Computed values

compound; space group; theory; mass of selenium liberated in step 1 relative to initial sample mass [%]
CuGa3P2Se2; P-4m2; DFT (r2SCAN); 16.0